{"compound": "Al3BP3As", "space_group": "Pmm2", "system": "+1.5% biaxial strain in the (001) plane, other dimensions held", "method": "GFN1-xTB (tight binding)", "E_strain [meV atom⁻¹]": 4.584, "mean in-plane stress σ_∥ (positive = tensile) [GPa]": 2.471}
{"compound": "trigonal beryllium sulphide", "space_group": "P-3m1", "system": "-1% biaxial strain in the (0001) plane", "method": "rVV10", "E_strain [meV atom⁻¹]": 2.409, "mean in-plane stress σ_∥ (positive = tensile) [GPa]": -2.182}
{"compound": "rutile stannic oxide", "space_group": "P42/mnm", "system": "+1.2% biaxial strain in the (110) plane", "method": "PET-OMAD-S (machine-learned potential)", "E_strain [meV atom⁻¹]": 5.119, "mean in-plane stress σ_∥ (positive = tensile) [GPa]": 5.484}
{"compound": "sphalerite zinc(II) selenide", "system": "-3% uniaxial strain along [111]", "method": "r²SCAN", "E_strain [meV atom⁻¹]": 6.878, "uniaxial stress σ (positive in tension) [GPa]": -3.080}